DFT results

Crystal, Case, Method, Remark, Vertical distance above the highest heavy atom of the adsorbate-free surface [angstrom]
fluorinated m-HfO₂(1̄11) at a coverage of 18.3 F atoms nm⁻², "F atom (bonded to W; F-W 1.82 Å) of intact adsorbed WF6, coverage 0.76 per nm²", r2SCAN+rVV10, "the surface is metastable, as it has a lower form; a bond of the surface opens", 3.7
clean AlN(101̄0), "F atom (bonded to C, and to Al of the surface; F-C 1.50 Å, F-surface Al 1.95 Å) of intact adsorbed hexafluoroacetylacetone (enol), coverage 1.08 per nm²", r2SCAN+rVV10, "at best metastable, as a reacted form is lower", 1.8
bare rutile TiO2(110), "Cl atom (in Cl3Si; bonded to Si; Cl-Si 2.05 Å; one of 2 alike) of the adsorbed product of the step Si2Cl6 → SiCl3* + SiCl3* (SiCl3 = trichlorosilyl), coverage 0.87 per nm²", r2SCAN+rVV10, the product may have lower forms, 2.6
pristine tungsten (110) substrate, "C atom (bonded to 2 C and N, and to W of the surface; C-C 1.42 to 1.46 Å, C-N 1.44 Å, C-surface W 2.43 Å) of intact adsorbed benzotriazole, coverage 0.88 per nm²", r2SCAN+rVV10, -, 2.1
hydroxylated wurtzite ZnO(0001) with a bridging OH density of 5.6 × 10¹⁴ cm⁻², "Cl atom (in Cl2HSi; bonded to Si; Cl-Si 2.11 Å) of reacted SiHCl3 (split into Cl2HSi (on O) and Cl (on Zn)), coverage 0.92 per nm²", r2SCAN+rVV10, the slab has an unscreened polarization field; other products may be lower, 1.3